First-principles data

Task: estimate the DFT-r2SCAN result for tetragonal BiTe (P4/mmm, no. 123).
Answer: density 8.306 g/cm³, mean distance to the nearest neighbour 3.226 Å, lattice constant a 4.563 Å, lattice constant c 3.232 Å and shortest distance from Bi to another atom 3.226 Å
Measurements on BiTe (tsumoite, P-3m1) find a density of 8.16 g/cm³ (natural mineral, directly measured).

Q: What does DFT-r2SCAN give for D022-Mn3Ga (I4/mmm, no. 139) (remark: not the ground state)?
A: The density is 7.559 g/cm³, the mean distance to the nearest neighbour is 2.593 Å, the lattice constant a is 3.851 Å, the lattice constant c is 6.950 Å and the shortest distance from Ga to another atom is 2.593 Å.
When it is measured, the density is 7184 kg/m³ (tetragonal, 300 K, from X-ray cell) and a = 3.909, c = 7.098 Å (Al3Ti type, powder, 300 K, XRD Rietveld refinement).

Task: estimate the rev-vdW-DF2 result for triclinic PbNb2O2F8 (P-1, no. 2).
Answer: density 4.030 g/cm³, mean distance to the nearest neighbour 1.931 Å, lattice constant a 6.753 Å, lattice constant b 6.781 Å, lattice constant c 6.869 Å and mean distance from the Nb site to its first shell of neighbours 1.737 Å

Q: What does DFT-PBEsol give for monoclinic PtFe5 (C2/m, no. 12) (NSP calculation)?
A: The density is 12.14 g/cm³ and the mean distance to the nearest neighbour is 2.381 Å.

Task: estimate the DFT-r2SCAN result for rhombohedral Ni2AgIn4 (R-3m, no. 166).
Answer: density 8.157 g/cm³, mean distance to the nearest neighbour 2.640 Å, lattice constant a 4.215 Å, lattice constant c 27.16 Å and mean distance from the Ag site to its 8 nearest neighbours 2.856 Å

Q: What does DFT-r2SCAN give for cubic ZrN?
A: The density is 7.246 g/cm³, the mean distance to the nearest neighbour is 2.293 Å, the lattice constant a is 4.586 Å and the mean distance from the Zr site to its 6 nearest neighbours is 2.293 Å.
Experiment gives ZrN (Fm-3m) a density of 7.35 g/cm³ (theoretical full density) and a = 4.567 Å (NaCl type).

Q: What does DFT-HSE06 give for trigonal ordered Hg0.375Mg0.625S0.875Se0.125 (P3m1, no. 156)?
A: The density is 4.374 g/cm³, the mean distance to the nearest neighbour is 2.487 Å, the lattice constant a is 4.105 Å, the lattice constant c is 26.70 Å and the mean distance from the Mg site to its 4 nearest neighbours is 2.489 Å.

Task: estimate the DFT-r2SCAN result for orthorhombic VNi (Amm2, no. 38).
Answer: density 7.753 g/cm³, mean distance to the nearest neighbour 2.480 Å, lattice constant a 2.481 Å, lattice constant b 12.72 Å, lattice constant c 4.465 Å and shortest distance from Ni to another atom 2.479 Å

Task: estimate the DFT-PBEsol result for tetragonal Mn3Ni (I4/mmm, no. 139) (2 GPa) (remark: doubtful).
Answer: density 8.871 g/cm³, mean distance to the nearest neighbour 2.448 Å and mean distance from the Mn site to its first shell of neighbours 2.562 Å

Task: estimate the DFT-r2SCAN result for tetragonal ordered Hf0.5Zr0.5Pd3 (P4/mmm, no. 123).
Answer: density 11.87 g/cm³, mean distance to the nearest neighbour 2.815 Å, lattice constant a 3.989 Å, lattice constant c 15.96 Å and mean distance from the Zr site to its 12 nearest neighbours 2.826 Å

Q: What does DFT-r2SCAN give for trigonal Ba3P2O2Se6 (P-3m1, no. 164)?
A: The density is 4.454 g/cm³, the mean distance to the nearest neighbour is 2.136 Å, the lattice constant a is 7.271 Å, the lattice constant c is 7.978 Å and the mean distance from the Se site to its first shell of neighbours is 2.210 Å.

Q: What does DFT-PBEsol give for Sn4Cd2S3Te3 (Pm)?
A: The density is 6.226 g/cm³, the mean distance to the nearest neighbour is 2.809 Å, the lattice constant a is 7.124 Å, the lattice constant b is 4.203 Å, the lattice constant c is 10.50 Å and the β of the conventional cell is 90.17 °.